DFT results

## molybdenum disilicide (MoSi₂) (space group No. 139), one Cl atom captured by the Mo monovacancy, Cl adjacent to 5 Si
r2SCAN meta-GGA results
energy quantum of the softest of the three localised chlorine vibrations with the host held fixed: 27 meV
second-lowest of the three local vibrational mode energies of Cl (host atoms fixed): 27 meV
highest of the three localised-mode energies of chlorine (frozen host): 49 meV

## tantalum disilicide (TaSi₂) (space group No. 180), Cl hopping between interstitial positions, transition state (highest barrier) for (001) in-plane diffusion, Cl surrounded by 2 Si and 3 Ta, host Si off its lattice positions
r2SCAN meta-GGA results
energy quantum of the softest of the three localised chlorine vibrations with the host held fixed: 19 meV
second-lowest of the three local vibrational mode energies of Cl (host atoms fixed): 36 meV
highest of the three localised-mode energies of chlorine (frozen host): 57 meV

## niobium trialuminide (NbAl₃) (space group No. 139), one Cl atom captured by the Al monovacancy, most stable Al vacancy site, Cl with 4 Nb and 8 Al neighbors
r2SCAN meta-GGA results
energy quantum of the softest of the three localised chlorine vibrations with the host held fixed: 17 meV
second-lowest of the three local vibrational mode energies of Cl (host atoms fixed): 22 meV
highest of the three localised-mode energies of chlorine (frozen host): 22 meV